cubic ordered Cd₀.₇₅Zn₀.₂₅ in Pm3̄m, no. 221; TPSS; DOS near EF (about ±0.2 eV): 0.347 states/eV per atom
orthorhombic W₃VZr₂ in Cmmm, no. 65, at the lattice parameters of Ta₂VW₃; DFT (PBEsol); DOS near EF (about ±0.2 eV): 0.971 states/eV per atom
orthorhombic NiPtGe₂ in Pmc2₁, no. 26, -2.4% uniaxial deformation along [010]; DFT (r2SCAN); DOS near EF (about ±0.2 eV): 0.242 states/eV per atom
orthorhombic Na₃Sb in Pmm2, no. 25, 1 GPa; DFT (r2SCAN) (remark: doubtful); DOS near EF (about ±0.2 eV): 0.201 states/eV per atom; mean carrier speed at the Fermi energy: 7.321 10⁵ m/s
tetragonal Pb₄As in I4/mmm, no. 139; PBE+rVV10L; DOS near EF (about ±0.2 eV): 0.505 states/eV per atom
cubic ordered LiMg₀.₅Cd₀.₅ in Fm3̄m, no. 225; DFT (PBEsol); DOS near EF (about ±0.2 eV): 0.342 states/eV per atom; mean carrier speed at the Fermi energy: 9.994 10⁵ m/s
CsCl-type LiAg; WC; DOS near EF (about ±0.2 eV): 0.292 states/eV per atom; mean carrier speed at the Fermi energy: 10.21 10⁵ m/s
tetragonal Cu₆NiPt in P4/mmm, no. 123, +4.5% (001) biaxial strain, out-of-plane dimension fixed; DFT (PBE); DOS near EF (about ±0.2 eV): 0.530 states/eV per atom; avg. in-plane stress (+ = tension): 11.68 GPa
rhombohedral ZnMo₃Ta₃Ge in R3, no. 146, +2.4% uniaxial deformation along [0001]; DFT (PBEsol); DOS near EF (about ±0.2 eV): 0.821 states/eV per atom
BiSe in Fm-3m, at 1 GPa; rSCAN; DOS near EF (about ±0.2 eV): 0.738 states/eV per atom; mean carrier speed at the Fermi energy: 10.12 10⁵ m/s
HfWMo2N4 in P3m1, at 2.5 GPa; MS2; DOS near EF (about ±0.2 eV): 0.348 states/eV per atom
orthorhombic ordered TaAs₀.₅P₀.₅ in Imm2, no. 44, ε_biax = +0.8% in the (100) plane; DFT (PBEsol) (remark: doubtful: the k-mesh, or the interpolation on it, may be too coarse); DOS near EF (about ±0.2 eV): 0.138 states/eV per atom
rhombohedral Al₂PBi in R3m, no. 160, ε_biax = -0.75% in the (112̄0) plane; AM05; DOS near EF (about ±0.2 eV): 0.048 states/eV per atom
ordered TiTe₁.₅S₀.₅, sheet; DFT (PBE); DOS near EF (about ±0.2 eV): 0.624 states/eV per atom
trigonal InB₃N₂P₂ in P3m1, no. 156; rev-vdW-DF2; DOS near EF (about ±0.2 eV): 0.199 states/eV per atom
VPt2Se4Te2 in P-3m1; PBE+D3(BJ); DOS near EF (about ±0.2 eV): 0.501 states/eV per atom; DOS spin polarization near EF: 68.68 %; largest on-site spin moment: 1.651 μ_B
tetragonal ZnNaSb in P4/nmm, no. 129; DFT (r2SCAN) (remark: doubtful); DOS near EF (about ±0.2 eV): 0.069 states/eV per atom
orthorhombic Sn₂CuAg₂Ni₃ in Pmm2, no. 25, ε_biax = +3% in the (001) plane; DFT (PBEsol); DOS near EF (about ±0.2 eV): 0.477 states/eV per atom; energy relative to the unstrained structure: 2.870 meV atom⁻¹; avg. in-plane stress (+ = tension): 0.899 GPa
Ni4GeSi in P-6m2; DFT (r2SCAN); DOS near EF (about ±0.2 eV): 0.552 states/eV per atom
tetragonal Ni₂YSi₂ in I4/mmm, no. 139; DFT (r2SCAN); DOS near EF (about ±0.2 eV): 0.581 states/eV per atom
tetragonal Al₆WTa in P4/mmm, no. 123; DFT (PBEsol); DOS near EF (about ±0.2 eV): 0.458 states/eV per atom; shear modulus (VRH average): 90.93 GPa; Hill Young's modulus EH: 225.8 GPa; single-crystal elastic constant C11: 219.0 GPa; single-crystal elastic constant C12: 143.9 GPa; single-crystal elastic constant C13: 74.19 GPa
trigonal GaCuO₂ in P3m1, no. 156; PBE+U; DOS near EF (about ±0.2 eV): 0.230 states/eV per atom; mean carrier speed at the Fermi energy: 1.729 10⁵ m/s; DOS spin polarization near EF: -48.09 %; largest on-site spin moment: 0.081 μ_B
orthorhombic TiWO₄ in Cmmm, no. 65; DFT (PBE); DOS near EF (about ±0.2 eV): 0.594 states/eV per atom
MnFe2Pd3 in P4/mmm; WC; DOS near EF (about ±0.2 eV): 0.729 states/eV per atom; DOS spin polarization near EF: -59.88 %; largest on-site spin moment: 3.817 μ_B
orthorhombic Pb₂AlPd₃Br₂ in Imm2, no. 44, 1.5 GPa; DFT-LDA; DOS near EF (about ±0.2 eV): 0.345 states/eV per atom
orthorhombic SrSbBr in Fmmm, no. 69, at the lattice parameters of BaSbBr; DFT (PBE); DOS near EF (about ±0.2 eV): 0.701 states/eV per atom
purple plague (Al₂Au) in Fm3̄m, no. 225, 4 GPa; DFT (PBE); DOS near EF (about ±0.2 eV): 0.289 states/eV per atom; mean carrier speed at the Fermi energy: 11.26 10⁵ m/s
hexagonal BaAs₂ in P6/mmm, no. 191, at the lattice parameters of BaSi₂; PBE+D3; DOS near EF (about ±0.2 eV): 0.317 states/eV per atom
orthorhombic ordered Ta₀.₇₅Nb₀.₂₅C in Cmmm, no. 65, -1% uniaxial deformation along [010]; DFT (PBEsol); DOS near EF (about ±0.2 eV): 0.336 states/eV per atom
monoclinic NiSbTe₄ in P2/m, no. 10, +1.6% (010) biaxial strain, out-of-plane dimension fixed; DFT-LDA; DOS near EF (about ±0.2 eV): 0.594 states/eV per atom; energy relative to the unstrained structure: 5.005 meV atom⁻¹; avg. in-plane stress (+ = tension): 1.831 GPa
orthorhombic Pd₂Pt₄Si₃ in Amm2, no. 38, under +1.12% shear between [010] and [100]; rev-vdW-DF2; DOS near EF (about ±0.2 eV): 0.231 states/eV per atom
cubic In₂O in Pn3̄m, no. 224; rVV10; DOS near EF (about ±0.2 eV): 0.592 states/eV per atom